First-principles data

rhombohedral AlB3N2As2 in No. 160 by GFN1-xTB (tight binding) => density of states within about 0.2 eV of the Fermi energy 0.038 states/eV per atom